Simulation summary

orthorhombic Sb4 Se3 Te3 (100) surface [No. 71], 8.5 Å film by HSEsol (remark: doubtful: it includes the strain energy of another functional's geometry) => surface energy 0.27 J/m²